Simulation summary

Calculations on the (001) face of Nb2B3 in Cmcm (4.7 Å film) with r²SCAN+SOC yield an E_vac − EF of 4.41 eV.

Calculations on the (100) face of CaMgZn2Al in I-4m2 (8.4 Å film) with DFT (LDA) yield an E_vac − EF of 3.65 eV.

With DFT-PBEsol, we obtain for the (10-10) face of Ti3Pd4In2 in P-3m1 (15.4 Å film) an E_vac − EF of 4.25 eV.

With vdW-DF2, we obtain for a film, in (100) orientation, of LaPdGe2Si (about 11 Å thick (on the ordered crystal's own axes)) an E_vac − EF of 4.19 eV.

Calculations on the (010) surface of Hf2TiC2 in C2/m (9.2 Å film) with DFT-HSE06 yield an E_vac − EF of 3.58 eV.

Calculations on the (010) face of CoPS in Pmn21 (4.4 Å film) with DFT-r2SCAN yield an E_vac − EF of 5.26 eV.

Calculations on the (0001) face of MgNi2Cu3 in R-3m (18.8 Å film) with DFT-r2SCAN yield an E_vac − EF of 4.22 eV.

Calculations on the (101) face of Zr4AuAs in P4/mcc (6.3 Å film) with r²SCAN+SOC yield an E_vac − EF of 3.56 eV.

Calculations on a film, in (110) orientation, of ScPd (about 9 Å thick, with Y for the outermost Sc) with DFT-PBEsol yield an E_vac − EF of 2.45 eV.

Calculations on the (101) face of V8Pt in I4/mmm (11.4 Å film) with GAM yield an E_vac − EF of 3.62 eV.

With DFT-r2SCAN, we obtain for the (110) face of TaRh5Ga4 in P4/mmm (8.3 Å film) an E_vac − EF of 4.76 eV.

Calculations on the (110) face of MnGaB in Cmmm (8.3 Å film) with DFT-r2SCAN yield an E_vac − EF of 4.50 eV.

With DFT-r2SCAN, we obtain for the (10-10) face of Mg3RhPt2In3 in P-62m (20.0 Å film) an E_vac − EF of 4.15 eV.

With DFT-PBEsol, we obtain for the (110) surface of Sc2TiZn3 in P4/mmm (6.9 Å film) an E_vac − EF of 3.99 eV.

Calculations on the (110) face of NiVO4 in C2/c (13.6 Å film) with BLYP (remark: doubtful: the run may have ended in a false, metastable or unconverged electronic or spin state) yield an E_vac − EF of 7.29 eV.

With BEEF-vdW, we obtain for the (111) surface of K2IrBr6 in Fm-3m (17.6 Å film) an E_vac − EF of 6.15 eV.

With DFT-PBEsol, we obtain for the (100) face of W3Al8 in C2/m (13.4 Å film) an E_vac − EF of 4.20 eV.

Calculations on the (100) face of TaAlB in Cmcm (9.9 Å film) with DFT-PBEsol yield an E_vac − EF of 4.50 eV.

Calculations on the (10-10) face of ZrTiSn in P-62m (19.3 Å film) with r²SCAN+SOC yield an E_vac − EF of 3.78 eV.

With DFT-PBEsol, we obtain for the (100) surface of Mg2HfGa5 in I4/mmm (6.0 Å film) an E_vac − EF of 4.05 eV.

With DFT-r2SCAN, we obtain for the (100) surface of ZrAuCu in I4mm (3.4 Å film) an E_vac − EF of 3.71 eV.

Calculations on a film, in (100) orientation, of Y5P4S (about 9 Å thick ({310} on the underlying cubic axes)) with DFT-HSE06 yield an E_vac − EF of 3.34 eV.

With DFT-PBEsol, we obtain for the (001) surface of Ag3In2Sn2 in C2/m (9.6 Å film) an E_vac − EF of 4.26 eV.

With DFT-PBEsol, we obtain for the (100) face of BaCa2Au2 in I4/mmm (7.2 Å film) an E_vac − EF of 2.82 eV.